Computed values

Within DFT (PBEsol), CsTlO$_2$ in R3m, #160 is found to have a volume of 18 Å³/atom. Ag$_2$CaO$_4$ in I4$_1$/a, #88 was studied in N12, where its volume equals 13 Å³/atom.